## SiO2(101) (α-cristobalite, 4.9 single silanols/nm²), band of the skeletal bend at N bonded to two C, Hf and Mg (mixed with the Hf-N stretch of N bonded to two C, Hf and Mg; one mode per cell) at the reacting site after the step Mg-O-H* + Hf(NMe2)4 → Mg-O-Hf(NMe2)3* + HNMe2 (earlier: MgCp2 binds at O-H and loses Cp as CpH, then H2O replaces the grafted group's Cp with OH, releasing CpH), 1.6 nm² surface cell
rev-vdW-DF2 results
remark: not checked against measurements; the product may have lower forms
infrared intensity (per cell, field normal to the surface): 4.7 km/mol

## Si(100)-2×1 saturated with one NH2 and one H per dimer (NH2 groups aligned on one side of the row), band of the bend of NH bonded to Hf and Si (mixed with the wag of NH2 bonded to Si; the lower in wavenumber of 2 such; one mode per cell) at the reacting site after the step N-H* + HfCl4 → N-HfCl3* + HCl, 1.2 nm² surface cell
r2SCAN+rVV10 results
remark: not checked against measurements; the product may have lower forms
infrared intensity (per cell, field normal to the surface): 4.0 km/mol

## hydroxylated m-HfO2(-111) surface (OH coverage: 2.3 nm⁻² terminal, 2.3 nm⁻² bridging), band of the O-H stretch of hydrogen-bonded OH bonded to two Hf (2 modes per cell) at the reacting site before the step O-H* + ZrCl4 → O-ZrCl3* + HCl, 1.3 nm² surface cell
rev-vdW-DF2 results
remark: not checked against measurements
infrared intensity (per cell, field normal to the surface): 73 km/mol

## OH-terminated amorphous InGaZnO4 (6.9 OH nm⁻²), band of the O-H stretch of weakly hydrogen-bonded OH bonded to Ga (one mode per cell) at the reacting site before the step O-SiH2(NHtBu)* + H2O → O-SiH2(OH)* + tBuNH2 (earlier: SiH2(NHtBu)2 binds at O-H and loses NHtBu as tBuNH2), 1.2 nm² surface cell
GGA-PBEsol results
remark: not checked against measurements; one small patch, and a learned potential made the glass
infrared intensity (per cell, field normal to the surface): 26 km/mol

## β-phase Si3N4 (10-10) surface with areal densities of 4.5 NH2/nm² and 4.5 NH/nm², band of the symmetric N-H stretch of hydrogen-bonded NH2 bonded to Si (4 modes per cell) at the reacting site before the step N-H* + Hf(NMe2)4 → N-Hf(NMe2)3* + HNMe2, 1.3 nm² surface cell
r2SCAN+rVV10 results
remark: not checked against measurements
infrared intensity (per cell, field normal to the surface): 10 km/mol

## hydroxylated α-Al2O3(0001), with 15.3 bridging OH per nm², band of the bend of OH bonded to two Al and Hf (the higher in wavenumber of 2 such; one mode per cell) at the reacting site after the step O-H* + O-Hf(OH)3* → (O)2Hf(OH)2* + H2O (earlier: HfCl4 binds at O-H and loses Cl as HCl, then H2O replaces the grafted group's Cl with OH, releasing HCl (three times)), 1.4 nm² cell
rev-vdW-DF2 results
remark: not checked against measurements; the product may have lower forms
infrared intensity (per cell, field normal to the surface): 30 km/mol

## bare Ru(0001), band of the antisymmetric C-H stretch of CH3 bonded to Al and Ru (one mode per cell) at the reacting site after the step AlMe3 → AlMe2* + Me*, 1.0 nm² cell
rev-vdW-DF2 results
remark: not checked against measurements; the product may have lower forms
infrared intensity (per cell, field normal to the surface): 0.3 km/mol